Simulation summary

Within hybrid DFT (HSE06), Pd at the Ga position (Pd(Ga)) in wurtzite GaN [#186] (charge +1, spin 1, about C3v symmetry, nucleus: Ga with 4 N at 1.94 to 1.99 Å, 5.14 Å from the atom with the most spin) (remark: the isotropic part lacks core polarization) is found to have an isotropic ⁶⁹Ga hyperfine coupling a of -2.69 MHz and an axial ⁶⁹Ga hyperfine coupling b (A∥ = a + 2b) of 0.08 MHz.
Within PBEsol on HSE06 geometries, Ir at the Ga position (Ir(Ga)) in β-Ga2O3 [#12] (charge +1, spin 1/2, on the Ga site with 6 O at a mean 2.00 Å, about Cs symmetry, nucleus: Ga with 6 O at 1.92 to 2.10 Å, 3.1 Å from the atom with the most spin, mean of 2 alike) (remark: the isotropic part lacks core polarization) is found to have an isotropic ⁶⁹Ga hyperfine coupling a of -12.6 MHz and an axial ⁶⁹Ga hyperfine coupling b (A∥ = a + 2b) of 0.40 MHz.